Simulation summary

According to PBEsol ΔSCF on r2SCAN+rVV10 geometries, a Xe atom (bonded to Pd of the surface) of reacted XeF2 (split into Xe (on Pd) and 2 × F (on Pd)) on bare Pd(111) (coverage 0.95 per nm²) (remark: its lab check passed, but had no case like this; other products may be lower) has a binding energy of the Xe 3d5/2 photoemission line (zero at the Fermi level, calibrated using one measured line) of 669.47 eV.
At the r2SCAN ΔSCF on r2SCAN+rVV10 geometries level, a Xe atom (bonded to 2 F) of intact adsorbed XeF2 on bare (001) surface of monoclinic HfO2 (areal coverage of 0.95 per square nanometer) (remark: its lab check passed, but had no case like this; the surface is metastable, as it has a lower form; at best metastable, as a reacted form is lower; less sure, as electrons probably drifted into a level that the hole pulls down) shows a Xe 3d5/2 core ionization energy (relative to the vacuum level of the surface with no adsorbate, calibrated using one experimental peak) of 678.01 eV.